Computed values

Crystal  Space group  System  Method  Density of states within about 0.2 eV of the Fermi level [states/eV per atom]
Ni4Al  I4/m  (001) surface, 7.1 Å film  LDA  1.609